First-principles data

Task: estimate the DD-PBE0 on HSE06 geometries result for a substitutional Ge atom next to an interstitial H atom in Si (charge 0, spin 1/2, about C3v symmetry, nucleus: Si with 4 Si at 2.36 Å, 4.46 Å from the atom with the most spin, mean of 3 alike) (remark: this charge is never the stable one; probably depends on the cell's size).
Answer: N↑ − N↓ in the atom's Voronoi cell 0.004 electrons

Task: estimate the HSE result for Co on Si's site in 4H-SiC in P63mc (4H polytype, charge -2, spin 3/2, on the hexagonal site of Si, about C3v symmetry, nucleus: Co with 4 C at 2.02 to 2.03 Å, part of the defect and with the most spin).
Answer: N↑ − N↓ in the atom's Voronoi cell 2.496 electrons, s-projected spin magnetization within the atom's PAW sphere 0.014 electrons, p-orbital spin population in the atom's PAW sphere 0.105 electrons and Nd↑ − Nd↓ in the atom's PAW sphere 2.281 electrons

Task: estimate the HSE result for a missing O atom next to a missing O atom in polar orthorhombic HfO₂ in Pca2₁, orthorhombic (charge +1, spin 1/2, on the O site with 3 Hf at a mean 2.10 Å and the O site with 4 Hf at a mean 2.18 Å, about C1 symmetry, nucleus: Hf with 6 O at 2.03 to 2.20 Å, 5.12 Å from the atom with the most spin) (remark: the electron may be partly the host's own).
Answer: N↑ − N↓ in the atom's Voronoi cell 0.028 electrons, p-orbital spin population in the atom's PAW sphere 0.001 electrons and Nd↑ − Nd↓ in the atom's PAW sphere 0.009 electrons